Calculations on CrFePt2Ni4 (space group Pmmm) with GGA-PBEsol yield a density of states within about 0.2 eV of the Fermi level of 1.078 states/eV per atom, a spin polarisation near the Fermi level of 15.02 % and a largest spin moment on one atom of 3.063 μB.